Ra<sub>3</sub>SnO<sub>4</sub>(O<sub>2</sub>) (space group Cmmm) by PBEsol, harmonic → PBEsol frequency of the lowest zone-center optical mode (imaginary given as negative) 38 cm-1, PBEsol maximum zone-center phonon frequency without the nonanalytic term 965 cm-1, lowest cell-doubling zone-boundary phonon frequency from PBEsol (imaginary frequencies given as negative) 27 cm-1, largest imaginary phonon frequency from PBEsol (shown as negative, 0 if none) 0 cm-1, ω<sub>max</sub> (PBEsol phonons) 976 cm-1, average phonon wavenumber in GGA-PBEsol 240 cm-1
KBeH3 (space group R3m) by PBEsol, harmonic → PBEsol frequency of the lowest zone-center optical mode (imaginary given as negative) 202 cm-1, PBEsol maximum zone-center phonon frequency without the nonanalytic term 1666 cm-1, lowest cell-doubling zone-boundary phonon frequency from PBEsol (imaginary frequencies given as negative) -115 cm-1, largest imaginary phonon frequency from PBEsol (shown as negative, 0 if none) -115 cm-1, ω<sub>max</sub> (PBEsol phonons) 1758 cm-1
Na<sub>2</sub>(NO<sub>2</sub>)(NO<sub>3</sub>) (space group P1) by PBEsol, harmonic → PBEsol frequency of the lowest zone-center optical mode (imaginary given as negative) 60 cm-1, PBEsol maximum zone-center phonon frequency without the nonanalytic term 1413 cm-1, lowest cell-doubling zone-boundary phonon frequency from PBEsol (imaginary frequencies given as negative) 9 cm-1, ω<sub>max</sub> (PBEsol phonons) 1461 cm-1
K2NiF4-type Rb<sub>2</sub>MgF<sub>4</sub> (space group I4/mmm) by PBEsol, harmonic → PBEsol frequency of the lowest zone-center optical mode (imaginary given as negative) 80 cm-1, PBEsol maximum zone-center phonon frequency without the nonanalytic term 412 cm-1, lowest cell-doubling zone-boundary phonon frequency from PBEsol (imaginary frequencies given as negative) 33 cm-1, largest imaginary phonon frequency from PBEsol (shown as negative, 0 if none) 0 cm-1, ω<sub>max</sub> (PBEsol phonons) 494 cm-1, average phonon wavenumber in GGA-PBEsol 211 cm-1
Na3Mg2Cd4P5 (space group R-3m) by PBEsol, harmonic → PBEsol frequency of the lowest zone-center optical mode (imaginary given as negative) 29 cm-1, PBEsol maximum zone-center phonon frequency without the nonanalytic term 372 cm-1, lowest cell-doubling zone-boundary phonon frequency from PBEsol (imaginary frequencies given as negative) 17 cm-1, largest imaginary phonon frequency from PBEsol (shown as negative, 0 if none) 0 cm-1, ω<sub>max</sub> (PBEsol phonons) 372 cm-1, average phonon wavenumber in GGA-PBEsol 166 cm-1
La<sub>2</sub>MgNiO<sub>6</sub> (space group R-3), element: Ni by PBEsol, harmonic → PBEsol frequency of the lowest zone-center optical mode (imaginary given as negative) 62 cm-1, PBEsol maximum zone-center phonon frequency without the nonanalytic term 688 cm-1, lowest cell-doubling zone-boundary phonon frequency from PBEsol (imaginary frequencies given as negative) 67 cm-1, largest imaginary phonon frequency from PBEsol (shown as negative, 0 if none) 0 cm-1, ω<sub>max</sub> (PBEsol phonons) 700 cm-1, average phonon wavenumber in GGA-PBEsol 338 cm-1
orthorhombic BaInS2Cl (space group Pmc2_1) by PBEsol, harmonic → PBEsol frequency of the lowest zone-center optical mode (imaginary given as negative) 52 cm-1, PBEsol maximum zone-center phonon frequency without the nonanalytic term 330 cm-1, lowest cell-doubling zone-boundary phonon frequency from PBEsol (imaginary frequencies given as negative) 31 cm-1, largest imaginary phonon frequency from PBEsol (shown as negative, 0 if none) 0 cm-1, ω<sub>max</sub> (PBEsol phonons) 351 cm-1, average phonon wavenumber in GGA-PBEsol 158 cm-1
RbZr<sub>2</sub>N<sub>3</sub> (space group I4/mmm) by PBEsol, harmonic → PBEsol frequency of the lowest zone-center optical mode (imaginary given as negative) 116 cm-1, PBEsol maximum zone-center phonon frequency without the nonanalytic term 752 cm-1, lowest cell-doubling zone-boundary phonon frequency from PBEsol (imaginary frequencies given as negative) 77 cm-1, largest imaginary phonon frequency from PBEsol (shown as negative, 0 if none) 0 cm-1, ω<sub>max</sub> (PBEsol phonons) 903 cm-1, average phonon wavenumber in GGA-PBEsol 323 cm-1
NaAuTe (space group Cmcm) by PBEsol, harmonic → PBEsol frequency of the lowest zone-center optical mode (imaginary given as negative) -27 cm-1, PBEsol maximum zone-center phonon frequency without the nonanalytic term 192 cm-1, lowest cell-doubling zone-boundary phonon frequency from PBEsol (imaginary frequencies given as negative) -32 cm-1, largest imaginary phonon frequency from PBEsol (shown as negative, 0 if none) -32 cm-1, ω<sub>max</sub> (PBEsol phonons) 198 cm-1
KLa(O<sub>2</sub>)<sub>2</sub> (space group I-42d) by PBEsol, harmonic → PBEsol frequency of the lowest zone-center optical mode (imaginary given as negative) -41 cm-1, PBEsol maximum zone-center phonon frequency without the nonanalytic term 873 cm-1, lowest cell-doubling zone-boundary phonon frequency from PBEsol (imaginary frequencies given as negative) -43 cm-1, largest imaginary phonon frequency from PBEsol (shown as negative, 0 if none) -43 cm-1, ω<sub>max</sub> (PBEsol phonons) 873 cm-1
Cs<sub>2</sub>Ba<sub>2</sub>U<sub>2</sub>O<sub>9</sub> (space group P-3m1) by PBEsol, harmonic → PBEsol frequency of the lowest zone-center optical mode (imaginary given as negative) -72 cm-1, PBEsol maximum zone-center phonon frequency without the nonanalytic term 751 cm-1, lowest cell-doubling zone-boundary phonon frequency from PBEsol (imaginary frequencies given as negative) -75 cm-1, largest imaginary phonon frequency from PBEsol (shown as negative, 0 if none) -75 cm-1, ω<sub>max</sub> (PBEsol phonons) 762 cm-1
NiAs-type TiAs, at: M by PBEsol, harmonic → PBEsol frequency of the lowest zone-center optical mode (imaginary given as negative) 190 cm-1, PBEsol maximum zone-center phonon frequency without the nonanalytic term 285 cm-1, lowest cell-doubling zone-boundary phonon frequency from PBEsol (imaginary frequencies given as negative) 79 cm-1, largest imaginary phonon frequency from PBEsol (shown as negative, 0 if none) 0 cm-1, ω<sub>max</sub> (PBEsol phonons) 302 cm-1, average phonon wavenumber in GGA-PBEsol 202 cm-1
NaLuF4 (space group I41/amd) by PBEsol, harmonic → PBEsol frequency of the lowest zone-center optical mode (imaginary given as negative) 9 cm-1, PBEsol maximum zone-center phonon frequency without the nonanalytic term 470 cm-1, lowest cell-doubling zone-boundary phonon frequency from PBEsol (imaginary frequencies given as negative) 52 cm-1, largest imaginary phonon frequency from PBEsol (shown as negative, 0 if none) 0 cm-1, ω<sub>max</sub> (PBEsol phonons) 470 cm-1, average phonon wavenumber in GGA-PBEsol 243 cm-1
Tl<sub>2</sub>CaTa<sub>2</sub>O<sub>7</sub> (space group C2/m) by PBEsol, harmonic → PBEsol frequency of the lowest zone-center optical mode (imaginary given as negative) -88 cm-1, PBEsol maximum zone-center phonon frequency without the nonanalytic term 784 cm-1, lowest cell-doubling zone-boundary phonon frequency from PBEsol (imaginary frequencies given as negative) -149 cm-1, largest imaginary phonon frequency from PBEsol (shown as negative, 0 if none) -149 cm-1, ω<sub>max</sub> (PBEsol phonons) 925 cm-1
ArNi2F6 (space group Fd-3m) by PBEsol, harmonic → PBEsol frequency of the lowest zone-center optical mode (imaginary given as negative) 74 cm-1, PBEsol maximum zone-center phonon frequency without the nonanalytic term 554 cm-1, lowest cell-doubling zone-boundary phonon frequency from PBEsol (imaginary frequencies given as negative) 54 cm-1, largest imaginary phonon frequency from PBEsol (shown as negative, 0 if none) 0 cm-1, ω<sub>max</sub> (PBEsol phonons) 554 cm-1, average phonon wavenumber in GGA-PBEsol 271 cm-1
RbZnIn2P3 (space group P42/mmc), element: Rb by harmonic phonons (PBEsol, with r2SCAN's Born charges) → PBEsol frequency of the lowest zone-center optical mode (imaginary given as negative) 23 cm-1, PBEsol maximum zone-center phonon frequency without the nonanalytic term 370 cm-1, lowest cell-doubling zone-boundary phonon frequency from PBEsol (imaginary frequencies given as negative) 18 cm-1, largest imaginary phonon frequency from PBEsol (shown as negative, 0 if none) 0 cm-1, ω<sub>max</sub> (PBEsol phonons) 370 cm-1, average phonon wavenumber in GGA-PBEsol 166 cm-1
CsPaO<sub>3</sub> (space group Pm-3m) by PBEsol, harmonic → PBEsol frequency of the lowest zone-center optical mode (imaginary given as negative) 107 cm-1, PBEsol maximum zone-center phonon frequency without the nonanalytic term 346 cm-1, lowest cell-doubling zone-boundary phonon frequency from PBEsol (imaginary frequencies given as negative) 76 cm-1, largest imaginary phonon frequency from PBEsol (shown as negative, 0 if none) 0 cm-1, ω<sub>max</sub> (PBEsol phonons) 750 cm-1, average phonon wavenumber in GGA-PBEsol 231 cm-1
LuTeF (space group Pnma) by PBEsol, harmonic → PBEsol frequency of the lowest zone-center optical mode (imaginary given as negative) 31 cm-1, PBEsol maximum zone-center phonon frequency without the nonanalytic term 440 cm-1, lowest cell-doubling zone-boundary phonon frequency from PBEsol (imaginary frequencies given as negative) 22 cm-1, largest imaginary phonon frequency from PBEsol (shown as negative, 0 if none) 0 cm-1, ω<sub>max</sub> (PBEsol phonons) 441 cm-1, average phonon wavenumber in GGA-PBEsol 160 cm-1
Tl3TaTe4 (space group I-43m) by PBEsol, harmonic → PBEsol frequency of the lowest zone-center optical mode (imaginary given as negative) 22 cm-1, PBEsol maximum zone-center phonon frequency without the nonanalytic term 218 cm-1, lowest cell-doubling zone-boundary phonon frequency from PBEsol (imaginary frequencies given as negative) 3 cm-1, largest imaginary phonon frequency from PBEsol (shown as negative, 0 if none) 0 cm-1, ω<sub>max</sub> (PBEsol phonons) 221 cm-1, average phonon wavenumber in GGA-PBEsol 74 cm-1
YFe4Pt2 (space group P42/mnm) by PBEsol, harmonic → PBEsol frequency of the lowest zone-center optical mode (imaginary given as negative) 29 cm-1, PBEsol maximum zone-center phonon frequency without the nonanalytic term 271 cm-1, lowest cell-doubling zone-boundary phonon frequency from PBEsol (imaginary frequencies given as negative) 34 cm-1, largest imaginary phonon frequency from PBEsol (shown as negative, 0 if none) 0 cm-1, ω<sub>max</sub> (PBEsol phonons) 277 cm-1, average phonon wavenumber in GGA-PBEsol 156 cm-1
Cu<sub>4</sub>VSCl<sub>6</sub> (space group F-43m) by PBEsol, harmonic → PBEsol frequency of the lowest zone-center optical mode (imaginary given as negative) 35 cm-1, PBEsol maximum zone-center phonon frequency without the nonanalytic term 390 cm-1, lowest cell-doubling zone-boundary phonon frequency from PBEsol (imaginary frequencies given as negative) 33 cm-1, largest imaginary phonon frequency from PBEsol (shown as negative, 0 if none) 0 cm-1, ω<sub>max</sub> (PBEsol phonons) 390 cm-1, average phonon wavenumber in GGA-PBEsol 171 cm-1
NaAlSiS<sub>4</sub> (space group I-4) by PBEsol, harmonic → PBEsol frequency of the lowest zone-center optical mode (imaginary given as negative) -30 cm-1, PBEsol maximum zone-center phonon frequency without the nonanalytic term 558 cm-1, lowest cell-doubling zone-boundary phonon frequency from PBEsol (imaginary frequencies given as negative) -40 cm-1, largest imaginary phonon frequency from PBEsol (shown as negative, 0 if none) -40 cm-1, ω<sub>max</sub> (PBEsol phonons) 574 cm-1